Calculated properties

At the DFT (PBE) level, NaLi7O4 (P-43m, #215) shows a lattice parameter along the a axis of 4.782 Å. According to DFT (r2SCAN), a nanosheet of BiSbSTe2 has an electron band mass of 0.12 m0. According to DFT (PBEsol), the B3 AlAs (110) surface (film 6.1 angstroms in thickness) (remark: doubtful: it includes the strain energy of another functional's geometry) has a surface formation energy of 0.87 J m-2. According to DFT (r2SCAN), HfMoN2 (P-6m2) has a lattice parameter along the a axis of 2.947 Å and a c of 5.799 Å. At the DFT (PBE) level, a neutral vacant N site (Va_N) (site 2 of 4) in GeSi2N4 (P21/m, #11) (supercell size: 28 atoms) (remark: doubtful) shows a total magnetization of the cell of 0.499 Bohr magnetons and a highest spin moment of any atom of 0.095 Bohr magnetons. According to r²SCAN+D3(BJ), the CuPt-ordered In2AsSb (11-20) surface (film 6.7 angstroms in thickness) has an E_vac − E_CBM of 4.41 eV. Measurements on SnS2 (P-3m1) find a band gap of 2.27 eV (monolayer). At the PBEsol+D3(BJ) level, a nanosheet of 2H-SnS2 (P-3m1, #164) (3L) shows a theoretical VBM–CBM gap of 1.39 eV. According to DFT (PBEsol), the Ag3Sb (100) surface (Pmmn, #59) (film 9.6 angstroms in thickness) has an electronic density of states near the Fermi level (within about 0.2 eV) of 0.229 states/eV per atom. At the rev-vdW-DF2 level, Si3C5 (Cm) shows a mean interlayer distance of 5.903 Å. According to DFT (LDA), the PdAuSn8 (100) surface (C222, #21) (film 6.6 angstroms in thickness) (remark: doubtful) has an electronic density of states near the Fermi level (within about 0.2 eV) of 0.339 states/eV per atom. According to PBE+D3(BJ), a neutral S interstitial (S_i) in 1T-PtSSe (supercell size: 27 atoms) has an electronic density of states near the Fermi level (within about 0.4 eV) of 0.283 states/eV per atom. At the DFT (PBE) level, a sheet of Hf2TiSnS8 (Pm) (2 layers) (remark: doubtful) shows an E_vac − E_VBM of 6.60 eV.